r2SCAN predicts that ordered Ta1.5Nb0.5Se1.5S1.5 in Pm has a mean bond length at the Nb site for 6-fold coordination of 2.618 Å and a mean bond length at the Ta site for 6-fold coordination of 2.592 Å.
rev-vdW-DF2 predicts that NbSn2ReSe8 in Cm has a mean bond length at the Nb site for 6-fold coordination of 2.608 Å and a mean bond length at the Sn site for 6-fold coordination of 2.853 Å.